First-principles data

According to PBEsol, ZnMo<sub>2</sub>C (space group P-6m2) has an elastic Debye temperature θ<sub>D</sub> of 512.7 K.

According to PBEsol, Ga<sub>2</sub>BaSb (space group P4mm) has an elastic Debye temperature θ<sub>D</sub> of 204.3 K.

According to PBEsol, Y<sub>2</sub>MgSiN<sub>4</sub> (space group I-42m) has an elastic Debye temperature θ<sub>D</sub> of 377.9 K.

At the PBEsol level, EuAgMgCa (space group F-43m) (remark: not the ground state) shows an elastic Debye temperature θ<sub>D</sub> of 192.2 K.